First-principles data

## AuInGa2O6 (P2/m)
r2SCAN meta-GGA results
mass density: 8.08 g/cm^3
formation energy ΔEcp relative to the most competing phases: 84 meV/atom
cohesive energy: 4.32 eV per atom

## MnGaSi (Imma)
r2SCAN meta-GGA results
mass density: 5.61 g/cm^3
formation energy ΔEcp relative to the most competing phases: 158 meV/atom
cohesive energy: 3.65 eV per atom
DOS at EF: 0.14 per eV per atom

## orthorhombic As1 Cd2 Sb1 (Pca2_1, orthorhombic)
HSE06+D3 results
cell volume per atom: 25.1 Å3/atom

## YPd3Bi3 (Cmc21)
r²SCAN+rVV10 results
heat of formation: -0.56 eV per atom

## triclinic Fe3(HPO4)(H2PO4)(OH)6·6H2O (P1, triclinic)
r²SCAN+U+rVV10, by a search for non-collinear orders results
net magnetic moment (non-collinear calculation): 0.00 μB per formula unit

## monoclinic Cl7 I1 S1 (P2_1/c, monoclinic)
HSE06+D3 results
calculated band gap: 2.97 eV

## monoclinic Cr2 Se6 Zn1 Zr1 (P2/m, monoclinic)
r²SCAN+rVV10 results
remark: the magnetic order is undecided
net magnetization: 0.60 μ_B/atom

## hexagonal Al1 B2 Fe1 Ru4 (P-6m2, hexagonal)
r2SCAN meta-GGA results
compression modulus: 250 GPa

## monoclinic As1 Fe1 Pd1 (Pm, monoclinic)
r2SCAN meta-GGA results
max. atomic moment: 3.17 μ_B
saturation magnetization: 0.00 T
magnitude of the spin polarisation P at the Fermi energy: 0.00 %
energetic preference for ferromagnetism over the lowest-lying alternative ordering: -143 meV per magnetic atom

## triclinic Ge1 H3 N2 O3 Rb5 (P-1, triclinic), gap: HSE06, wavelength: 589, thickness: 500
r²SCAN with independent particles and HSE06's gap, at long wavelengths results
static refractive index in the independent-particle approximation: 1.66
long-wavelength birefringence in the independent-particle approximation: 0.032

## monoclinic Al3 Co1 Mn2 (C2/m, monoclinic)
r2SCAN meta-GGA results
mass density: 5.33 g/cm^3
formation energy ΔEcp relative to the most competing phases: 68 meV/atom
cohesive energy: 3.99 eV per atom
DOS at EF: 0.23 per eV per atom

## Fe2CoBe7Al2 (R-3m), double counting: fixed, bands: r2scan, kelvin: 600
r²SCAN+DMFT at 600 K with a fixed double counting results
magnetic-ion contribution to the states at the poorer edge of the DMFT gap (0 if there is no gap or a wide band sets it): 0.00 %